Calculations on AgAuPd6Sn4 [P-3m1] (at 1.5 GPa) with DFT-LDA (remark: doubtful) yield a N(E) within ~0.4 eV of E_F of 0.376 states/eV per atom.
Calculations on Nb3O8Zr [Cmmm] with revPBE yield a N(E) within ~0.4 eV of E_F of 0.524 states/eV per atom.